Crystal  Space group  Theory  Density of states N(E) averaged over approximately E$_F$ ± 0.2 eV [states/eV per atom]  Spin polarization near E$_F$ [%]  Largest on-site spin moment [μB]
Ti3NbC2N2  Pmm2  LAK  0.443  2.88  0.465